Compound	Space group	Theory	ZnO–ZnS mixing energy (P63mc endmembers as reference) [meV per atom]
Zn₂SO	Pmc2₁	DFT-HSE06	75.70